Calculated properties

rev-vdW-DF2//r2SCAN+rVV10 gives BuPO3H2 adsorbed on amorphous SiO2 with 2.1 OSiMe3 and 2.1 OH per nm² (molecularly adsorbed at 0.69 per nm²) (remark: not checked against measurements; one small patch, and a learned potential made the glass; the surface is metastable, as it has a lower form) an adsorption energy (negative if bound) of -1.30 eV.